Simulation summary

crystal  symmetry  system  functional  result
TaWGe  P31m  V substituting for Ta, 1 in 9  DFT-HSE06  mean density of states in a window of roughly ±0.4 eV centred on EF 0.291 states/eV per atom
orthorhombic intermetallic Mo₂Ir₅Pt  Amm2, #38  -  revTPSS  mean density of states in a window of roughly ±0.4 eV centred on EF 0.780 states/eV per atom
L12 Mn3Ge  Pm-3m  Sn substituting for Mn, 1 in 24  r2SCAN+rVV10  mean density of states in a window of roughly ±0.4 eV centred on EF 0.751 states/eV per atom; spin polarisation in the vicinity of the Fermi level -23.66 %; maximum atom-resolved spin moment 3.370 Bohr magnetons
CuAl2-type Ta₂Ni  -  Pt on the Ni site, site fraction 1/8  DFT-r2SCAN  mean density of states in a window of roughly ±0.4 eV centred on EF 0.827 states/eV per atom